Computed values

Crystal & Case & Theory & Remark & Cation layer 1–2 spacing change vs. bulk (layer 1 at the positive polar face) [%] & Cation layer 2–3 spacing change vs. bulk (layer 1 at the positive polar face) [%] & Cation layer 3–4 spacing change vs. bulk (layer 1 at the positive polar face) [%] & Cation layer 4–5 spacing change vs. bulk (layer 1 at the positive polar face) [%] & Cation layer 5–6 spacing change vs. bulk (layer 1 at the positive polar face) [%] & Cation layer 6–7 spacing change vs. bulk (layer 1 at the positive polar face) [%] \\
\hline
freestanding (101)-oriented Hf$_{0.5}$Zr$_{0.5}$O$_{2}$ thin film 8 cation layers thick, cut from the ferroelectric orthorhombic Pca2_1 phase & polar axis along c, alternating Hf and Zr planes, 3 H$_{2}$O adsorbed per 37 Å² surface cell on each side & r2SCAN+rVV10 & not checked against measurements; it may have no barrier to the lower form; only metastable & -9.5 & 2.4 & 0.8 & 0.6 & 1.3 & 0.6 \\